## fluorinated monoclinic HfO2(-111), with 18.3 F per nm², surface Hf atom (bonded to 4 F and 4 O; 2.2 Å below the adsorbate-free surface's top heavy atom) beside intact adsorbed acetic acid, coverage 0.76 per nm²
HSE06 ΔSCF on r²SCAN+rVV10 geometries results
remark: its lab check passed, but had no case like this; the surface is metastable, as it has a lower form; a bond of the surface opens; less sure for a transition metal in a compound
hafnium 4f7/2 core-electron binding energy shift (ΔCEBE) from the same level in the substrate: 0.94 eV